Compound	Space group	System	Method	Remark	Result	experimental value
CdHg3S2Te3Zn	Pm	-	SOGGA	-	formation energy -0.24 eV per atom	-
Ca2MnO3	Immm	+1.2% uniaxial strain along [010]	PBEsol	-	largest spin moment on one atom 4.091 μB; energy relative to the unstrained cell 0.982 meV/atom; uniaxial stress, positive in tension 2.112 GPa	-
Ca2MnS3	P-3m1	-	PBEsol	not the ground state	elastic constant C33 116.0 GPa; elastic constant C44 44.13 GPa; largest spin moment on one atom 4.288 μB; Poisson's ratio (Hill average) 0.264; longitudinal speed of sound in a polycrystal 6.225 km/s; transverse speed of sound in a polycrystal 3.527 km/s	-
Pt5GeP	P4/mmm	-	MACE-MPA-0 (machine-learned potential)	-	shear modulus (Hill average) 40.88 GPa; Young's modulus (Hill average) 115.0 GPa; elastic constant C11 261.9 GPa; elastic constant C12 204.4 GPa; elastic constant C13 161.1 GPa; elastic constant C33 270.2 GPa	-
Rh2Cu3Pt3	C222	-	r2SCAN+SOC	-	theoretical band gap 0.00 eV	-
CoGaSc3	P6_3/mmc	-	PBEsol	-	formation energy -0.33 eV per atom	-
Hf2Ni2Si6TaW	Cm	-	HSE06	-	theoretical band gap 0.00 eV	-
wolframite-type magnesium tungsten oxide	P2/c	-	M06-SX	-	theoretical smallest direct gap 5.675 eV	band gap 4.06 eV (wolframite, direct, optical absorption)